Simulation summary

orthorhombic Ga₃Hf₂Ir₃Mg₃Ti (Imm2, no. 44) by rev-vdW-DF2 (remark: doubtful: it includes the strain energy of another functional's geometry) → alloy formation enthalpy from the F4̄3m parent compounds MgTiIrGa and MgHfIrGa -4.711 meV atom⁻¹